Computed values

[HSE06+D3(BJ)] NiSe2 (P-3m1), sheet, 1 layer (remark: doubtful: this k-mesh is coarse for a metal): E_vac − E_CBM = 4.8 eV
[vdW-DF2] MnTiSe4 (C2/m), free-standing 2D crystal, 2 layers: density of states within about 0.2 eV of the Fermi energy = 0.351 states/eV per atom, spin polarisation of the electronic states near the Fermi level = -31.95 %, largest on-site spin moment = 2.705 μB
[vdW-DF-cx] Sn6Au2Pd (C2/m), (100) facet, 15.1 Å film: density of states within about 0.2 eV of the Fermi energy = 0.488 states/eV per atom
[HSE06] orthorhombic FeLaO3 (Pnma): density of states within about 0.4 eV of the Fermi energy = 0.000 states/eV per atom, largest on-site spin moment = 4.188 μB [measured: ordered moment 4.4 μB (orthorhombic perovskite, for Fe, neutron diffraction)]
[r²SCAN] NiRuW2 (P4/mmm), Pd at the Ni position, 1 in 8: lattice parameter a = 3.823 Å, unit-cell edge length c = 3.835 Å, mean distance between the dopant and its 12 nearest neighbours = 2.739 Å, relative change in volume per atom = 0.879 %
[PBEsol] Au3Pd8 (C2/m), Ag at the Au position (next to 12 Pd), 1 in 9: ΔE_sub = 0.1 eV
[PBEsol] In3Mg8 (C2/m), (110) facet, 8.1 Å film: work function φ = 3.5 eV
[PBEsol] W, Gd at a substitutional site, 1 in 32: lattice parameter a = 3.168 Å, mean distance between the dopant and its 8 nearest neighbours = 2.797 Å, relative change in volume per atom = 1.278 %
[HISS] NbCrS5 (P21/m), sheet, 1 layer: density of states within about 0.2 eV of the Fermi energy = 0.141 states/eV per atom, spin polarisation of the electronic states near the Fermi level = 92.95 %, largest on-site spin moment = 2.911 μB
[HSE06] MoCs3O3F3 (R3), W at the Mo position, 1 in 4 (remark: doubtful: two programs disagree under PBEsol): ΔE_sub = -0.9 eV
[PBEsol] CuNi4Ta (F-43m), Pd at the Ni position, 1 in 16: density of states within about 0.4 eV of the Fermi energy = 0.708 states/eV per atom
[HSE06] Zn2Cd3Se2Te3 (R3m), (11-20) facet, 4.4 Å film: specific surface energy = 0.2 J/m^2
[PBEsol] Ni2NpSi2 (I4/mmm), Pb at the Si position, 1 in 16 (remark: doubtful): density of states within about 0.4 eV of the Fermi energy = 1.692 states/eV per atom, spin polarisation of the electronic states near the Fermi level = -0.44 %, net spin magnetic moment per cell = 0.511 μB
[PBEsol] PtCaGe (Imm2): density of states within about 0.2 eV of the Fermi energy = 0.368 states/eV per atom, Voigt–Reuss–Hill shear modulus = 42.87 GPa, E_VRH = 112.4 GPa, Poisson's ratio from the Hill-averaged bulk and shear moduli = 0.311, longitudinal acoustic velocity (polycrystalline average) = 4.211 km/s, S-wave velocity of the polycrystalline material = 2.206 km/s
[PBEsol] Nb5Ta4 (I4/mmm): volume = 18 Å³ per atom
[BEEF-vdW] LuAg4 (C2/m): density of states within about 0.4 eV of the Fermi energy = 0.309 states/eV per atom
[PBEsol+DMFT] Nb2TaO6 (P4_2/mnm), (001) facet, 4.4 Å film: calculated VBM–CBM gap = 0.0 eV
[r²SCAN] SnPt3La2Si4 (P-4m2), neutral Pt antisite on the Si site (site 2 of 3), 30-atom cell: average nearest-neighbor outward relaxation at the defect site = 0.172 Å, maximum atomic displacement in the host lattice = 0.174 Å
[HSE06] Nb2RhCo2 (P4/mbm), (100) surface, 10.1 Å film: work function φ = 4.0 eV
[r2SCAN+D3(BJ)] Ta2Te3 (P2_1/m), free-standing 2D crystal, 2 layers: mean nearest-neighbour distance = 2.766 Å, distance between the outermost atomic planes = 11.25 Å, average layer-to-layer distance = 7.174 Å
[PBEsol] V5Sb4 (I4/m), (110) surface, 13.8 Å film: work function φ = 4.4 eV
[HSEsol] Ni3Ta2 (P4/nmm), (100) facet, 6.3 Å film: density of states within about 0.2 eV of the Fermi energy = 0.592 states/eV per atom
[AM05] Ti2TaMoPt4Al8 (Fmm2) (remark: doubtful: it includes the strain energy of another functional's geometry): ΔH_f = -0.5 eV atom⁻¹
[PBEsol] ordered CdS0.25Se0.75 (C2/m), (010) facet, 7.9 Å film: E_vac − E_CBM = 5.0 eV